First-principles data

When Sn2S2SeTe (space group P3m1) (+2% biaxial strain in the (0001) plane, other dimensions held) is calculated with PBE+D3(BJ), the nearest-neighbor distance averaged over all atoms is 2.725 Å, the minimum first-shell coordination distance d_min of S is 2.643 Å and the maximum distance from S to its first-shell neighbors is 2.651 Å.